First-principles data

We ran PBEsol on the Ru$_\text{Si}$ defect in CoSi in P2$_1$3, no. 198 (remark: it's magnetic in only some functionals) and found that its local magnetic moment of the Ru defect atom, positive when parallel to the cell's total moment is 0.00 μ_B.